First-principles data

With HSE06, we obtain for V_Si near the interface in SiO2/4H-SiC model 3, with SiO2 on both polar faces (0.6 Å into the 4H-SiC from interface 1, the Si face, (0001), of 4H-SiC against SiO2, at a site bonded to 3 C + 1 O) (remark: one site in one model; a metastable level; the defect moves or rebonds away from this site; includes a wider rearrangement of the stack; this method missed its lab check; includes rebonding) an optical transition level for charge 0 → -1 above EV of 4H-SiC of 3.54 eV, a Franck-Condon shift in the final state of the 0 → -1 charge transition of 1.12 eV, an optical transition level for charge -1 → 0 above EV of 4H-SiC of 1.11 eV, a Franck-Condon shift in the final state of the -1 → 0 charge transition of 1.31 eV and a mass-weighted atomic displacement on charge capture or emission, ΔQ (0/-1) of 18.7 amu^½ Å.